First-principles data

Formula  System  Method  Remark  Charge state with the lowest formation energy at every Fermi level in the Si0.5Ge0.5 gap [e]
O vacancy near the SiO2/Si0.5Ge0.5(001) interface, Si0.5Ge0.5 coherently strained to Si  d_int = 0.3 Å (in Si0.5Ge0.5, from interface #1)  DFT-HSE06  one site in one model; shallow levels aren't counted  0.00